First-principles data

Nb2CN in Amm2 by GGA-PBE -> density of states within about 0.4 eV of the Fermi level 0.417 states/eV per atom
AgCu4As3S4 in Pm, under 8 GPa pressure by PBE+D3(BJ) -> density of states within about 0.4 eV of the Fermi level 0.257 states/eV per atom
ZrMoPt4Si6 in Pm, uniaxial [001] strain of -0.75% by WC -> density of states within about 0.4 eV of the Fermi level 0.282 states/eV per atom
NbTi2W3N6 in P3m1 by rev-vdW-DF2 -> density of states within about 0.4 eV of the Fermi level 0.409 states/eV per atom
GeZr2NbO8 in P-4m2 by GGA-PBE (remark: doubtful) -> density of states within about 0.4 eV of the Fermi level 0.217 states/eV per atom
KFe2S6 in Fd-3m, under 8 GPa pressure by optB88-vdW (remark: not the ground state) -> density of states within about 0.4 eV of the Fermi level 0.782 states/eV per atom, spin polarisation near the Fermi level -23.38 %, largest spin moment on one atom 1.171 μB
MoReS2Te2 in Pm by LDA (remark: doubtful: the average over energy may be far from the value at the Fermi level itself, and can even change the other way) -> density of states within about 0.4 eV of the Fermi level 0.227 states/eV per atom
Ru2Ir3Si10 in I4/mmm by GGA-PBE -> density of states within about 0.4 eV of the Fermi level 0.482 states/eV per atom
AgInPBr in P2/m by GGA-PBEsol -> density of states within about 0.4 eV of the Fermi level 0.282 states/eV per atom
CrSSe in P3m1, +1% biaxial strain in the (0001) plane, other dimensions held by rev-vdW-DF2 -> density of states within about 0.4 eV of the Fermi level 0.603 states/eV per atom, spin polarisation near the Fermi level 75.38 %, largest spin moment on one atom 2.442 μB, energy relative to the unstrained cell 1.619 meV/atom, mean in-plane stress, positive in tension 1.535 GPa
ReMoO6 in P4mm by rSCAN (remark: doubtful) -> density of states within about 0.4 eV of the Fermi level 0.162 states/eV per atom
Pd4Au3Ag2Sn3 in P-3m1, -1.2% (11-20) biaxial strain by rev-vdW-DF2 -> density of states within about 0.4 eV of the Fermi level 0.402 states/eV per atom
TaMn2 in P63/mmc, -0.8% biaxial strain in the (0001) plane by GGA-PBEsol -> density of states within about 0.4 eV of the Fermi level 1.394 states/eV per atom, energy relative to the unstrained cell 2.381 meV/atom, mean in-plane stress, positive in tension -3.628 GPa
HfTi2V3N6 in C2/m, +2% uniaxial strain along [001] by GGA-PBEsol -> density of states within about 0.4 eV of the Fermi level 0.549 states/eV per atom, energy relative to the unstrained cell 5.413 meV/atom, uniaxial stress, positive in tension 8.771 GPa
TiRu3O8 in C2/m, uniaxial [001] strain of -2% by optB88-vdW -> density of states within about 0.4 eV of the Fermi level 0.711 states/eV per atom, energy relative to the unstrained cell 0.937 meV/atom, uniaxial stress, positive in tension -1.383 GPa
Zr3Ti3C2N4 in Cm, +3% uniaxial strain along [010], other dimensions held by r2SCAN+rVV10 -> density of states within about 0.4 eV of the Fermi level 0.345 states/eV per atom